{"formula": "AgCu5", "sg": "Cmmm", "case": "(010)-oriented surface, thickness t = 10.9 Å", "xc": "DFT-PBEsol", "specific surface energy [J/m^2]": 1.9}